With r²SCAN+SOC, we obtain for Tl$_{2}$Na$_{3}$Br$_{5}$ (No. 12) a formation energy of -1.50 eV/atom.
Calculations on Pd$_{2}$RaBaO$_{6}$ (No. 156) with HSE06 yield a formation energy of -1.43 eV/atom.
Calculations on β-Cr$_{2}$N (No. 162) with LDA (remark: doubtful: it includes the strain energy of another functional's geometry) yield a formation energy of -0.83 eV/atom. Measurements on it find a formation enthalpy of -31 kcal/mol (hexagonal close-packed, N superlattice, 298 K).
Calculations on Al$_{4}$CuIr$_{2}$Ag (No. 99) with r²SCAN+D3(BJ) yield a formation energy of -0.57 eV/atom.
With LDA, we obtain for Ba2SrS3 (P-3m1) a formation energy of -2.41 eV/atom.
Calculations on In$_{3}$AsS$_{2}$ (No. 71) with RPA@r²SCAN yield a formation energy of -0.50 eV/atom.
With MACE-MPA-0 (machine-learned potential), we obtain for SrCu2SiSe4 (I-42m) a formation energy of -0.72 eV/atom.
With PBEsol, we obtain for AuYSi (No. 186) a formation energy of -0.90 eV/atom.